Computed values

InGaO3 (R3c), +1.5% biaxial strain in the (0001) plane by GGA-PBEsol => cell parameter a 5.346 Å, c 13.63 Å, theoretical density 6.866 g/cm³, average nearest-neighbor distance 1.994 Å, distance from oxygen to the closest atom in its first coordination shell 1.959 Å, largest O–ligand distance in the first coordination shell 2.263 Å
ordered Sn0.75Ge0.25O2 (C2/m, No. 12) by GGA-PBE => cell parameter a 9.441 Å, b lattice parameter 6.328 Å, c 4.766 Å, theoretical density 6.494 g/cm³, average nearest-neighbor distance 1.990 Å, angle β between the conventional lattice vectors a and c 90.23 °
PbZnSSe (P3m1), at 4 GPa by GGA-PBE => cell parameter a 3.995 Å, c 23.09 Å, theoretical density 5.987 g/cm³, average nearest-neighbor distance 2.508 Å, distance from sulfur to the closest atom in its first coordination shell 2.361 Å, largest S–ligand distance in the first coordination shell 2.961 Å
BaSrNb2O6 (P4/mmm), at 3 GPa by GGA-PBE => cell parameter a 5.767 Å, c 4.059 Å, theoretical density 6.232 g/cm³, average nearest-neighbor distance 2.201 Å, average of the 6 shortest interatomic distances from the Nb site 2.036 Å
lithium nickel iridium oxide (LiNiIrO4) (P1, No. 1) by PBE+U => cell parameter a 5.934 Å, b lattice parameter 6.005 Å, c 8.581 Å
intermetallic PdCu5Sn2 (Pm, No. 6), +0.5% uniaxial strain along [100] by r²SCAN => cell parameter a 4.797 Å, b lattice parameter 4.380 Å, c 5.495 Å, theoretical density 9.514 g/cm³, average nearest-neighbor distance 2.631 Å, distance from copper to the closest atom in its first coordination shell 2.575 Å
yttrium scandium oxide (YScO3) (P3m1, No. 156) by GGA-PBE => cell parameter a 3.543 Å, c 5.795 Å, theoretical density 4.794 g/cm³, average nearest-neighbor distance 2.172 Å; vs lab value: YScO3 (perovskite, Pnma): density = 4.931 g/cm³ (from unit-cell volume)
ordered ScIn0.5Ga0.5O3 (R3, No. 146) by GGA-PBE => cell parameter a 5.330 Å, c 14.38 Å, theoretical density 5.216 g/cm³, average nearest-neighbor distance 2.038 Å, distance from indium to the closest atom in its first coordination shell 2.151 Å, largest In–ligand distance in the first coordination shell 2.295 Å
LuYMg8Rb2Sb8 (C2/m, No. 12), -2% biaxial strain in the (001) plane by GGA-PBEsol => cell parameter a 14.92 Å, b lattice parameter 9.130 Å, c 11.01 Å, theoretical density 4.716 g/cm³, average nearest-neighbor distance 2.888 Å, distance from magnesium to the closest atom in its first coordination shell 2.771 Å
21R-SiC, -1% biaxial strain in the (0001) plane by GGA-PBEsol => cell parameter a 3.050 Å, c 53.01 Å, theoretical density 3.274 g/cm³, average nearest-neighbor distance 1.872 Å, distance from silicon to the closest atom in its first coordination shell 1.872 Å, largest Si–ligand distance in the first coordination shell 1.892 Å; vs lab value: unstrained SiC (21R, R3m): a = 3.073, c = 52.78 Å (300 K); unstrained SiC (phase not stated): density = 3180 kg/m³
MgP2TiSe6 (C2, No. 5) by PBE+D3(BJ) (remark: not the ground state) => cell parameter a 6.315 Å, b lattice parameter 10.96 Å, c 6.828 Å, theoretical density 4.482 g/cm³, average nearest-neighbor distance 2.329 Å, angle β between the conventional lattice vectors a and c 107.5 °
AlGaInScO6 (R3, No. 146), -3% biaxial strain in the (0001) plane by GGA-PBE => cell parameter a 5.060 Å, c 14.08 Å, theoretical density 5.626 g/cm³, average nearest-neighbor distance 1.937 Å, distance from scandium to the closest atom in its first coordination shell 2.043 Å, largest Sc–ligand distance in the first coordination shell 2.164 Å